According to RPBE on r2SCAN geometries, dissolved Pd in RuTi [Pm-3m] (rich limits set by the pure elements or spontaneous vacancies, ignoring other compounds) (remark: the same calculation in r2SCAN missed its lab check; may not be converged with the cell's size; this route is in doubt) has a Q (V_Ti mechanism, equilibrium, Ru-rich, from the most stable site) of 4.60 eV and an equilibrium activation energy for diffusion by the Ti vacancy mechanism, relative to its most stable site (Ti-rich limit) of 8.84 eV. At the RPBE on r2SCAN geometries level, dissolved Cr in TiB2 [P6/mmm, no. 191] (element-rich limits at μi = μi(pure element) or where a vacancy formation energy reaches zero, other compounds neglected) (remark: the same calculation in r2SCAN missed its lab check; may not be converged with the cell's size; this route is in doubt) shows an equilibrium activation energy for diffusion by the Ti vacancy mechanism, relative to its most stable site (Ti-rich limit) of 9.99 eV and a Q (V_Ti mechanism, equilibrium, B-rich, from the most stable site) of 6.89 eV.